DFT results

1. WMo3SSe7, ultrathin sheet, +1% equibiaxial in-plane strain: r²SCAN (remark: doubtful) orientationally averaged effective hole mass (harmonic average) 0.528 m0
2. Si3CO8 [P1]: PBEsol (remark: doubtful) orientationally averaged effective hole mass (harmonic average) 4.654 m0
3. ScAl3N4 [P3m1], P = 16 GPa: LDA orientationally averaged effective hole mass (harmonic average) 1.202 m0
4. Mg2SiGeO6 [R3]: PBE (remark: doubtful) orientationally averaged effective hole mass (harmonic average) 2.612 m0
5. MgPb2S2Se [Imm2], +1.5% biaxial strain in the (100) plane: optB86b-vdW (remark: doubtful) orientationally averaged effective hole mass (harmonic average) 0.348 m0
6. Sr2CdTeO6 [C2/m], at the lattice parameters of Sr2MgTeO6: PBEsol (remark: doubtful) orientationally averaged effective hole mass (harmonic average) 0.940 m0
7. SnSi2GeO8 [P-1]: r²SCAN orientationally averaged effective hole mass (harmonic average) 1.366 m0
8. YScAl2N4 [Pmm2]: PBE orientationally averaged effective hole mass (harmonic average) 0.426 m0